Calculated properties

The reaction [C7H6O]* + Mo(CO)6 → [C7H6O]Mo(CO)5* + CO at a full inhibitor layer of benzaldehyde (bound by benzaldehyde → benzaldehyde*; 2.2 per nm²), less one molecule per cell, on clean TiN (100) facet (1.78 nm² slab cell, gas phase at 10 Pa) was studied in transition-state theory on r²SCAN+rVV10 (remark: not checked against measurements; with estimated vibrations), where its log10 of the probability of reaction per gas-surface collision at 250 °C equals -0.5.
The reaction WF6 → WF5* + F* at a full inhibitor layer of butanethiol (bound by BuSH → C4H9S* + ½ H2; 6.1 per nm²) on bare W(110) slab (1.48 nm² slab cell, gas phase at 10 Pa) was studied in transition-state theory on r²SCAN+rVV10 (remark: not checked against measurements; from a constrained structure, not a true saddle; its electronic state is in doubt; the inhibitors move aside, over an unknown barrier; the top may be a constrained point on the way into the layer; with estimated vibrations), where its log10 of the probability of reaction per gas-surface collision at 400 °C equals -18.4.
The reaction Mo(PhEt)2 → C16H19Mo* + H* (by C-H scission; Mo(PhEt)2 = bis(ethylbenzene)molybdenum) on clean (001) surface of C54-TiSi2 (1.57 nm² slab cell, gas phase at 10 Pa) was studied in transition-state theory on r²SCAN+rVV10 (remark: this method missed its lab check on sticking probabilities; a higher saddle may lie on the way; a structure isn't fully relaxed; crowded by its periodic images; the slab has a lower form), where its log10 of the probability of reaction per gas-surface collision at 250 °C equals 0.0.
Within transition-state theory on r²SCAN+rVV10, the reaction AlCl3 → AlCl* + Cl* + Cl* on bare Mo(110) slab (1.12 nm² slab cell, gas phase at 10 Pa) (remark: this method missed its lab check on sticking probabilities; an upper limit; no saddle was found) is found to have a log10 of the probability of reaction per gas-surface collision at 250 °C of 0.0.
Within transition-state theory on optB88-vdW//r²SCAN+rVV10, the reaction [C4H6O]H* + RuO4 → [C4H6O]ORuO2(OH)* at a full inhibitor layer of butanal (bound by butanal → C4H7O* + ½ H2; 3.8 per nm²) on bare Ru(0001) slab (1.57 nm² slab cell, gas phase at 10 Pa) (remark: not checked against measurements; its electronic state is in doubt; with estimated vibrations) is found to have a log10 of the probability of reaction per gas-surface collision at 250 °C of -0.3.
Within transition-state theory on r²SCAN+rVV10, the reaction Ru(EtCp)2 → C14H17Ru* + H* (by C-H scission; Ru(EtCp)2 = bis(ethylcyclopentadienyl)ruthenium) at a full inhibitor layer of butanethiol (bound by BuSH → C4H9S* + ½ H2; 6.5 per nm²) on clean NiAl (110) facet (0.92 nm² slab cell, gas phase at 10 Pa) (remark: not checked against measurements; a surface atom is drawn up, over an unknown barrier; an inhibitor lifts off the surface, over an unknown barrier; from a constrained structure, not a true saddle; includes a rearrangement of the surface; its electronic state is in doubt; with estimated vibrations) is found to have a log10 of the probability of reaction per gas-surface collision at 250 °C of -31.5.
Within transition-state theory on HSE06-D3(BJ)//r²SCAN+rVV10, the reaction N-H* + SiCl4 → N-SiCl3* + HCl on a-Si3N4 with 4.3 NH2/nm² and 4.3 NH/nm² (1.16 nm² slab cell, gas phase at 10 Pa) (remark: r2SCAN+rVV10 missed its lab check on sticking probabilities; a lower path may exist; an adduct forms first, over the path's highest saddle; its edge-sharing tetrahedra may be unusually reactive; one patch of a glass that a learned potential made; the slab has a lower form) is found to have a log10 of the probability of reaction per gas-surface collision at 250 °C of -1.2.
Within transition-state theory on r²SCAN+rVV10, the reaction C8H18O3P* + H2O → OctPO3H2 + OH* at a full inhibitor layer of octylphosphonic acid (bound by OctPO3H2 → PC8H18O3* + ½ H2; 5.4 per nm²) on bare Cu(111) slab (1.48 nm² slab cell, gas phase at 10 Pa) (remark: this method missed its lab check on layers' densities and losses; a higher saddle may lie on the way; an unconfirmed saddle; other bonds change too; with estimated vibrations) is found to have a log10 of the probability of reaction per gas-surface collision at 250 °C of -10.8.
Within transition-state theory on rev-vdW-DF2//r²SCAN+rVV10, the reaction [C4H9O3P]H* + MoCl5 → [C4H9O3P]MoCl4* + HCl at a full inhibitor layer of butylphosphonic acid (bound by BuPO3H2 → PC4H10O3* + ½ H2; 5.4 per nm²), less one molecule per cell, on bare Co(0001) slab (1.47 nm² slab cell, gas phase at 10 Pa) (remark: not checked against measurements; an upper limit; each molecule is taken to wait as the bound ion; from a constrained structure, not a true saddle; the top may be a constrained point on the way into the layer; with estimated vibrations) is found to have a log10 of the probability of reaction per gas-surface collision at 400 °C of -8.8.
Within transition-state theory on rev-vdW-DF2//r²SCAN+rVV10, the reaction OH* + EtOH → OEt* + H2O (EtOH = ethanol) on wurtzite CoO(0001) with 5.7 bridging OH per nm² (a model of native cobalt oxide) (1.40 nm² slab cell, gas phase at 10 Pa) (remark: this method missed its lab check on sticking probabilities; an upper limit; no saddle was found; this method nearly closes the oxide's gap) is found to have a log10 of the probability of reaction per gas-surface collision at 250 °C of 0.0.
The reaction O-H* + Cu(dmap)2 → O-Cu(dmap)* + Hdmap (Cu(dmap)2 = bis(1-dimethylamino-2-propoxo)copper) on amorphous SiO2 with 4.1 OH per nm² (1.45 nm² cell, gas at 10 Pa) was studied in transition-state theory on ωB97M-V//r²SCAN+rVV10 (remark: r2SCAN+rVV10 missed its lab check on sticking probabilities; no saddle was found; one patch of a glass that a learned potential made; the slab has a lower form), where its log10 of the probability of reaction per gas-surface collision at 250 °C equals 0.0.
The reaction Hf(NMe2)4 → C8H23HfN4* + H* (by C-H scission; Hf(NMe2)4 = tetrakis(dimethylamido)hafnium) at a full inhibitor layer of pyridine (bound by pyridine → C5H4N* + ½ H2; 4.2 per nm²) on bare Pt(111) slab (1.67 nm² slab cell, gas phase at 10 Pa) was studied in transition-state theory on optB88-vdW//r²SCAN+rVV10 (remark: not checked against measurements; no saddle was found; the inhibitors move aside, over an unknown barrier; the products lie above the transition state; with estimated vibrations), where its log10 of the probability of reaction per gas-surface collision at 250 °C equals -15.6.